DFT results

r²SCAN run on IrO3 (space group R-3c), interstitial Cl finished: partial atomic volume of a single added Cl atom = 24.8 Å3, ΔM_tot of the cell on adding one Cl atom = 0.00 μB
r²SCAN run on AlReSc (space group Imma), (011) surface plane finished: E_surf = 1.91 J/m2
r²SCAN run on ZnNi₁₂Cr₃ (space group P4/mmm) finished: maximum on-site magnetic moment = 2.65 μB, saturation magnetisation μ_0M_s = 0.33 T, spin polarization ratio at the Fermi energy (absolute value) = 87 %, energy change from FM to the most stable non-FM ordering = 11 meV per magnetic atom
r²SCAN run on OsZr₃O (space group Cmcm) finished: heat of formation = -1.42 eV atom⁻¹
r2SCANh run on Sn₁₅Ca₁₆SbO₄₈ (space group P-1) finished: heat of formation = -2.47 eV atom⁻¹
r²SCAN run on PbAs₂O₆ (space group P-31m) finished: bulk modulus B = 130 GPa
r2SCAN+U run on Nd8Cr7IrO24 (space group P-1), (20-3) surface finished: E_surf = 1.62 J/m2
r²SCAN run on NiY₁₅Ge₁₆O₅₆ (space group Cm) finished: maximum on-site magnetic moment = 0.90 μB, saturation magnetisation μ_0M_s = 0.01 T